DFT results

| crystal | system | method | remark | Cu 2p3/2 core-level binding energy relative to EF (calibrated against one experimental peak) [eV] | Cu 2p3/2 core-level shift with respect to the substrate line [eV] | ΔBE_initial(Cu 2p3/2) vs. substrate peak [eV] | ΔBE_final(Cu 2p3/2) vs. substrate peak [eV] |
|---|---|---|---|---|---|---|---|
| bare (111)-oriented copper surface | surface Cu atom (bonded to 9 Cu, and to N of the adsorbate; 0.2 Å above the adsorbate-free surface's top heavy atom) beside intact adsorbed (3-dimethylaminopropyl)dimethylindium, adsorbate coverage of 1.14 per nm² | r2SCAN ΔSCF on r2SCAN+rVV10 geometries | its lab check passed, but had no case like this; partly dissociated, with a bond stretched by over 18%; at best metastable, as a reacted form is lower | 932.42 | -0.38 | -0.35 | -0.03 |